ωB97X-D3(BJ) run on TS of the protolysis MoCl3F3(g) + HCl(g) → MoCl4F2(g) + HF(g), singlet path finished: imaginary frequency ν‡ (absolute value) = 486 cm^-1, total Hirshfeld charge of the reactant 1 fragment = 0.04 e
ωB97X-D3(BJ) run on gas-phase oxidative-addition TS for RhH(PF3)3 + SiH4 → RhH2(SiH3)(PF3)3, singlet path, step 2 of 2 finished: imaginary frequency ν‡ (absolute value) = 69 cm^-1, total Hirshfeld charge of the reactant 1 fragment = 0.01 e
ωB97X-D3(BJ) run on transition state for protolytic elimination of HCl from VCl4 + (CH3)2NNH2 to form V(CH3N(CH3)NH)Cl3 in the gas phase, doublet path finished: imaginary frequency ν‡ (absolute value) = 876 cm^-1, total Hirshfeld charge of the reactant 1 fragment = -0.41 e, net unpaired spin population on the atoms from the first reactant = 1.03
ωB97X-D3(BJ) run on ligand-exchange TS, Nb(CH3)3Cl2 + SiH3N(CH3)2 → Nb(N(CH3)2)(CH3)2Cl2 + SiH3CH3, in the gas phase, singlet path finished: imaginary frequency ν‡ (absolute value) = 249 cm^-1, length of the additional Nb-Si bond between the two reactants = 2.68 Å, Mayer bond order of the additional Nb–Si bond between the two reactants = 0.36, length of the additional Nb-H bond between the two reactants = 2.08 Å, Mayer bond order of the additional Nb–H bond between the two reactants = 0.25, total Hirshfeld charge of the reactant 1 fragment = -0.09 e